We ran r²SCAN on layered double perovskite La2CuSnO6 and found that its conduction-band density-of-states effective mass is 3.3 m_0, its effective density of states in the conduction band at room temperature is 1.5e+20 cm⁻³, its separation between the lowest conduction band and the next one of the same spin is 0.90 eV, its m_h is 3.5 m_0, its m_dh* is 3.6 m_0 and its hole effective density of states (Nv) at room temperature is 1.7e+20 cm⁻³. When CaSnV2O8 (C2/m) is calculated with r²SCAN, the conduction-band density-of-states effective mass is 5.6 m_0, the effective density of states in the conduction band at room temperature is 3.3e+20 cm⁻³, the energy separation between the two lowest conduction bands is 0.41 eV, the m_h is 2.2 m_0, the m_dh* is 2.6 m_0 and the hole effective density of states (Nv) at room temperature is 1e+20 cm⁻³. When PtGeSe (Pca21) is calculated with r²SCAN, the conduction-band density-of-states effective mass is 0.47 m_0, the effective density of states in the conduction band at room temperature is 8e+18 cm⁻³, the energy separation between the two lowest conduction bands is 0.27 eV, the m_h is 0.34 m_0, the m_dh* is 1.0 m_0 and the hole effective density of states (Nv) at room temperature is 2.5e+19 cm⁻³. When monoclinic PaTiO4Cl (No. 12) is calculated with r²SCAN, the conduction-band density-of-states effective mass is 3.7 m_0, the effective density of states in the conduction band at room temperature is 1.8e+20 cm⁻³, the energy separation between the two lowest conduction bands is 0.04 eV, the m_h is 2.1 m_0, the m_dh* is 6.4 m_0 and the hole effective density of states (Nv) at room temperature is 4.1e+20 cm⁻³. We ran r²SCAN+U on monoclinic BaV10O17 (No. 15) and found that its conduction-band density-of-states effective mass is 6.0 m_0, its effective density of states in the conduction band at room temperature is 3.6e+20 cm⁻³, its separation between the lowest conduction band and the next one of the same spin is 0.00 eV, its separation between the spin-up and spin-down conduction band minima is 0.48 eV, its m_h is 24 m_0 and its m_dh* is 11 m_0. When monoclinic VO2 (No. 15) is calculated with r²SCAN+U, the conduction-band density-of-states effective mass is 1.2 m_0, the effective density of states in the conduction band at room temperature is 3.1e+19 cm⁻³, the separation between the lowest conduction band and the next one of the same spin is 0.56 eV, the separation between the spin-up and spin-down conduction band minima is 0.62 eV, the m_h is 3.0 m_0 and the m_dh* is 2.9 m_0. When monoclinic KZrPS5 (No. 12) is calculated with r²SCAN+rVV10, the conduction-band density-of-states effective mass is 2.6 m_0, the effective density of states in the conduction band at room temperature is 1.1e+20 cm⁻³, the energy separation between the two lowest conduction bands is 0.42 eV, the m_h is 3.5 m_0, the m_dh* is 5.2 m_0 and the hole effective density of states (Nv) at room temperature is 3e+20 cm⁻³. We ran r²SCAN on orthorhombic YCrS3 (No. 62) and found that its conduction-band density-of-states effective mass is 0.85 m_0, its effective density of states in the conduction band at room temperature is 2e+19 cm⁻³, its separation between the lowest conduction band and the next one of the same spin is 0.00 eV, its separation between the spin-up and spin-down conduction band minima is 0.86 eV, its m_h is 3.1 m_0 and its m_dh* is 3.6 m_0. We ran r²SCAN+rVV10 on monoclinic LiTlHgTe2 (No. 12) and found that its conduction-band density-of-states effective mass is 0.55 m_0, its effective density of states in the conduction band at room temperature is 1e+19 cm⁻³, its energy separation between the two lowest conduction bands is 0.24 eV, its m_h is 0.53 m_0, its m_dh* is 1.8 m_0 and its hole effective density of states (Nv) at room temperature is 6.1e+19 cm⁻³. When tetragonal Rb2MgCl4 (No. 139) is calculated with r²SCAN+rVV10, the conduction-band density-of-states effective mass is 0.41 m_0, the effective density of states in the conduction band at room temperature is 6.6e+18 cm⁻³, the energy separation between the two lowest conduction bands is 0.94 eV, the m_h is 4.5 m_0, the m_dh* is 6.8 m_0 and the hole effective density of states (Nv) at room temperature is 4.4e+20 cm⁻³. When olivine-type Mg2GeS4 is calculated with r²SCAN, the conduction-band density-of-states effective mass is 0.97 m_0, the effective density of states in the conduction band at room temperature is 2.4e+19 cm⁻³, the energy separation between the two lowest conduction bands is 0.15 eV, the m_h is 1.4 m_0, the m_dh* is 1.5 m_0 and the hole effective density of states (Nv) at room temperature is 4.4e+19 cm⁻³. When triclinic C10H9N3O3 (No. 2) is calculated with r²SCAN+rVV10, the conduction-band density-of-states effective mass is 4.3 m_0, the effective density of states in the conduction band at room temperature is 2.3e+20 cm⁻³, the energy separation between the two lowest conduction bands is 0.00 eV, the m_h is 12 m_0, the m_dh* is 15 m_0 and the hole effective density of states (Nv) at room temperature is 1.5e+21 cm⁻³.